Calculated properties

Calculations on Sc_i^× in Sc4Sb3Se (#65) (32-atom cell) with DFT-r2SCAN yield a largest displacement magnitude among host-lattice atoms of 1.108 Å.